Compound & Space group & Functional & Volume per atom [Å^3/atom] \\
\hline
NaV$_4$S$_8$ & Cm & r²SCAN & 20.9 \\
NdHoB$_2$N$_4$ & R32 & r²SCAN & 11.6 \\